First-principles data

formula, space group, case, functional, remark, result
rock-salt ScSe, Fm-3m, "+1.5% biaxial strain in the (110) plane, other dimensions held", MS2, -, "near-Fermi-level density of states (DOS, window half-width ≈ 0.2 eV) 0.609 states/eV per atom; Fermi-surface average of vF 6.624 10⁵ m/s; strain energy Es 4.334 meV atom⁻¹; average in-plane normal stress (+ tensile, − compressive) 2.820 GPa"
YSO, "Cmce, #64", -, PBEsol, doubtful, effective mass of electrons 0.51 m₀
Sr2AgZn, P4/mmm, -, MACE-MPA-0 (machine-learned potential), -, volume per atom 30.6 A^3/atom
Ga₅PBi₂Sb₂, "R3m, #160", -, r2SCAN, -, density ρ 6.115 g/cm³; average nearest-neighbour interatomic distance 2.588 Å; unit-cell edge length a 4.307 Å; length of lattice vector c 52.80 Å; mean distance d_avg of the 4 nearest atoms from the Bi site 2.696 Å
hexagonal magnesium boron nitride, -, at 4 GPa, PBEsol, -, lowest zone-center optical phonon frequency (negative if imaginary) 42.44 1/cm
ScAl3N4, Amm2, "+2% biaxial strain in the (010) plane, other dimensions held", HSE06, -, calculated band gap Eg 4.14 eV
LaLuNSeF, "C2/m, #12", -, PBEsol, doubtful, hole effective mass mh* harmonically averaged over directions 2.034 m₀
Zr3NbGa2N2, P3m1, -, BEEF-vdW, -, E_form -1.00 eV per atom